* CoLaO₃ [#167], ε_biax = -1% in the (0001) plane: DFT-LDA electronic density of states near the Fermi level (within about 0.2 eV) 0.647 states/eV per atom